Calculated properties

C11b MoSi2(110) / 4 atomic planes of rock-salt TiN(001) / C11b MoSi2(110) junction, bottom-to-top order, 6:12:6 commensurate interface supercell (surface cells per layer), max. strain 2.5%, layer-to-layer twist of close-packed rows 3°, then 3°; DFT (r2SCAN) (remark: this method missed its lab check; an idealized interface); Wad (TiN/upper MoSi2): 1.27 J/m^2
bcc W(110) / 1 atomic plane of rock-salt TiN(001) / bcc W(110) junction, bottom-to-top order, 15:12:15 commensurate interface supercell (surface cells per layer), max. strain 2.2%, layer-to-layer twist of close-packed rows 8°, then 8°; DFT (r2SCAN) (remark: this method missed its lab check; an idealized interface; a layer is distorted or partly rebuilt; it has moments that may be an artifact; a lower structure may exist); work of adhesion per unit area of the upper W to the TiN: 4.21 J/m^2
the hcp Ru(0001) / C11b MoSi2(110) junction, listed from the bottom up, matched at 3:1 surface cells, strained by up to 1.9%, close-packed rows parallel; RPBE (remark: the same calculation in r2SCAN missed its lab check; an idealized interface); work of adhesion between lower Ru and upper MoSi2: 4.07 J/m^2
Ir(111) under a methylated silica monolayer that faces it with 4 hydroxyl groups per Si8O12 cell, a model of a low-k dielectric; RPBE+D4 (remark: not checked against measurements; an idealized interface; its dispersion energy is unsure); adhesion energy: 0.406 J/m^2
hcp Ru(0001) / 3 atomic planes of Ta-terminated rock-salt TaN(111) / CsCl-type NiAl(110) junction, bottom-to-top order, 21:16:11 commensurate interface supercell (surface cells per layer), max. strain 2.9%, layer-to-layer twist of close-packed rows 11°, then 11°; RPBE (remark: the same calculation in r2SCAN missed its lab check; an idealized interface); work of adhesion (W_adh) of the TaN interlayer to the lower Ru: 4.86 J/m^2; Wad (TaN/upper NiAl): 3.54 J/m^2
the Al-terminated θ-CuAl2(110) / 4 atomic planes of bcc Ta(110) / Al-terminated θ-CuAl2(110) junction, listed from the bottom up, matched at 4:10:4 surface cells, strained by up to 1.8%, each crystal's close-packed rows turned from the last one's by 3° then 3°; DFT (PBEsol) (remark: the same calculation in r2SCAN missed its lab check; an idealized interface; a layer is distorted or partly rebuilt; a lower structure may exist); Dupré work of adhesion WA between Ta and the CuAl2 on top of it: 3.25 J/m^2
the bcc Ta(110) / fcc Cu(111) junction, the lowest in energy of 3 small samples, listed from the bottom up, matched at 10:14 surface cells, strained by up to 1.6%, each crystal's close-packed rows turned from the last one's by 9°, with about 50% of the atoms exchanged at random between the two interfacial planes; DFT (r2SCAN) (remark: this method missed its lab check; the mixing is imposed, and needn't be stable); work of adhesion between Ta (bottom) and Cu (top), including the demixing energy: 2.61 J/m^2
Cu(111) (fcc)/TiSi(010) (FeB-type) contact, ordered bottom → top, 12:2 lateral supercell, strained ≤0.7%, close-packed directions in parallel; RPBE (remark: the same calculation in r2SCAN missed its lab check; an idealized interface); work of adhesion between lower Cu and upper TiSi: 2.01 J/m^2
MnP-type NiSi(010) / Ta-terminated rock-salt TaN(111) (7 atomic planes) / MnP-type NiSi(010) junction, bottom-to-top order, 3:10:3 commensurate interface supercell (surface cells per layer), max. strain 2.3%, layer-to-layer twist of close-packed rows 7°, then 7°; RPBE (remark: the same calculation in r2SCAN missed its lab check; an idealized interface; a lower structure may exist); Wad (TaN/upper NiSi): 3.62 J/m^2
structure with 4 atomic layers of rocksalt ZrN (001) sandwiched between hcp ruthenium (0001) leads, bottom-to-top order, 5:3:5 commensurate interface supercell (surface cells per layer), max. strain 1.4%, layer-to-layer twist of close-packed rows 14°, then 14°; RPBE (remark: the same calculation in r2SCAN missed its lab check; an idealized interface); work of adhesion per unit area of the upper Ru to the ZrN: 1.70 J/m^2
Pd3Si-terminated Fe2P-type Pd2Si(0001) / 4 atomic planes of hcp Ru(0001) / Pd3Si-terminated Fe2P-type Pd2Si(0001) junction, layers given from bottom to top, coincidence supercell of 3:19:3 surface cells, strain ≤ 3.3%, close-packed directions rotated by 3° then 3° from one crystal to the next, both leads in the same orientation; DFT (r2SCAN) (remark: this method missed its lab check; an idealized interface; a lower structure may exist); Dupré work of adhesion WA between Ru and the Pd2Si on top of it: 3.04 J/m^2
hcp Ru(0001) / 4 atomic planes of hcp Ti(0001) / hcp Ru(0001) junction, bottom-to-top order, 16:13:16 commensurate interface supercell (surface cells per layer), max. strain 1.5%, layer-to-layer twist of close-packed rows 14°, then 14°; DFT (PBEsol) (remark: the same calculation in r2SCAN missed its lab check; an idealized interface); Wad of the Ti/upper Ru interface: 5.30 J/m^2